When RuPtO4 in Cmmm is calculated with PBEsol+DMFT, the largest persistent d-electron local moment in the paramagnet is 1.295 μB and the largest instantaneous d-shell moment m_inst is 1.862 μB. When CsYIn2I4Br2 in P1, triclinic is calculated with GW (G₀W₀@r2SCAN), the calculated smallest direct gap is 4.044 eV. When Ag2ZnSiSTe3 in Cm, monoclinic is calculated with HSE, the highest Γ-point phonon frequency of the simulation cell is 452.1 cm^-1. We ran HISS on Cd4SnS5 in I4/mmm, tetragonal and found that its calculated band gap E_g is 0.00 eV. We ran r²SCAN on SrAl2GaGe in Imm2, orthorhombic and found that its electrical resistivity at 300 K is 24.0 micro-ohm cm. When Ba2SnO4 in Pbam, orthorhombic is calculated with r2SCAN+D3(BJ), the formation enthalpy is -2.52 eV per atom. We ran GGA-PBEsol on Sn5GeSi3C3 in Cm, monoclinic (under biaxial strain of -1% in the (010) plane) and found that its cell volume per atom is 20.0 Å³/atom. We ran r2SCAN+rVV10+SOC on Mg2Zr2Cd in I4/mmm, tetragonal and found that its DOS near E_F (about ±0.2 eV) is 0.837 states/eV per atom. We ran HSE on In3Al2P3As2 in Imm2, orthorhombic (under biaxial strain of -2% in the (001) plane) and found that its calculated smallest direct gap is 1.616 eV, its E_strain is 6.686 meV atom⁻¹ and its average in-plane stress (tensile positive) is -2.231 GPa. We ran r²SCAN on Bi2TaNbO8 in C2 and found that its average electron effective mass is 1.42 m_e. We ran SevenNet-0 (machine-learned potential) on Zr2TiNbN4 in I4/mmm and found that its cell volume per atom is 11.4 Å³/atom. We ran OFR2 on Ag2Al2SSe3 in C2, monoclinic (uniaxially strained by +2.4% along [100]) and found that its cell volume per atom is 23.3 Å³/atom.